Simulation summary

With HSE06, we obtain for SnTe3 in P4/mmm a density of states within about 0.2 eV of the Fermi energy of 0.410 states/eV per atom.

Calculations on a neutral Sc vacancy (12-fold site) in Sc5NCl8 in C2/m (28-atom cell) with LDA yield a theoretical width of the largest electronic gap close to E_F of 2.180 eV and a theoretical electronic gap between occupied and empty levels of 0.000 eV.

Calculations on the point defect Cd_{Mg} in Mg4LaZn8 in C2/m, monoclinic (1 out of 8) with r²SCAN yield an energy of substitution of 0.04 eV.

With LDA, we obtain for the point defect In_{Zn} in ZnNi2Se4 in I4_1/amd, tetragonal (1 out of 4) a density of states within about 0.4 eV of the Fermi energy of 0.624 states/eV per atom.

With OFR2, we obtain for MnRuNiGa in F-43m, cubic a magnetization M of 1.01 μB per atom.

Calculations on the (100) facet of HfVGe in P4/nmm, tetragonal (slab thickness = 7.3 Å) with HSE06 (remark: doubtful: it includes the strain energy of another functional's geometry) yield an E_surf of 2.66 J/m2.

Calculations on the point defect Cs_{Ba} (8-fold site) in Ba3SiO5 in I4/mcm, tetragonal (1 out of 12) with HSE06 yield a theoretical width of the largest electronic gap close to E_F of 3.994 eV, a theoretical electronic gap between occupied and empty levels of 0.122 eV, a net magnetic moment of the simulation cell (spin only) of 1 μB and a largest single-site spin moment (m_max) of 0.395 μB.

With r2SCAN+D3(BJ)-ATM, we obtain for an atomically thin sheet of V2Pt3S3Se7 in Cm, monoclinic (1 monolayer) a magnetization M of 0.13 μB per atom.

With SevenNet-l3i5 (machine-learned potential), we obtain for the point defect Zr_{Cr} (12-fold site) in Cr23C6 in Fm-3m, cubic (1 out of 23) an energy of substitution of 0.75 eV.

Calculations on the (001) facet of LuSn2 in Cmcm, orthorhombic (slab thickness = 8.5 Å) with HSE12 yield a density of states within about 0.2 eV of the Fermi energy of 0.426 states/eV per atom.

Calculations on Pb6Se5S in P-62m, hexagonal with r²SCAN yield an atomic volume of 29.4 Å^3/atom.

With PET-OMat-S+D3(BJ) (machine-learned potential), we obtain for an atomically thin sheet of AuInTe2 in Pccm, orthorhombic (1 monolayer) a cleaving energy of 0.42 J/m2.